With r²SCAN+rVV10, we obtain for rhombohedral potassium palladium arsenide (K$_3$Pd$_3$As$_2$) in R$\bar{3}$m, No. 166 a CIELAB lightness of 57, a color coordinate a* of 18, a b* (CIELAB color) of 12 and a metric chroma C*$_{ab}$ of 21.
Calculations on tetragonal intermetallic Ta$_3$Ir$_4$Zn in P4/mmm, No. 123 with r²SCAN yield a mean atoms-in-molecules (AIM) basin volume for Ta of 12.5 Å^3, a mean atoms-in-molecules (AIM) basin volume for Ir of 18.7 Å^3 and a mean atoms-in-molecules (AIM) basin volume for Zn of 10.2 Å^3.
With r²SCAN+rVV10, we obtain for orthorhombic silver telluride (Ag$_2$Te$_3$) in Immm, No. 71 a ρλ along the worst axis of 597 ×10⁻¹⁶ Ω m².
With r²SCAN, we obtain for orthorhombic lanthanum rhodium antimonide (LaRh$_5$Sb$_2$) in Immm, No. 71 a ρλ along the worst axis of 18.5 ×10⁻¹⁶ Ω m².